Simulation summary

According to DFT-r2SCAN, an In atom (with a share of the trapped electrons; neighbours O at 2.09, 2.23, 2.31 and 2.59 Å; nearest metal Zn at 2.50 Å; 4.33 Å from the defect) at interstitial H (charge -1; as a hydroxyl; nearest metals Ga at 2.5 Å, Zn at 2.6 Å, Ga at 2.6 Å, In at 2.8 Å and Ga at 3.0 Å) in amorphous InGaZnO4 (cooled at 270 K/ps) (remark: not checked against measurements; a learned potential made the glass; metals trap two of the electrons, and in HSE06 such forms are almost never as stable as charge +1; includes a lasting rearrangement of the glass; without the cell's charged background, about 0.2 eV higher per unit of positive charge; with the core hole its sign may differ) has a ΔE$_{B}$(In 1s, initial state) with respect to the pristine-film In average of 0.14 eV and an initial-state In 1s core-level binding energy shift relative to the same atom in the defect-free structure of -0.29 eV.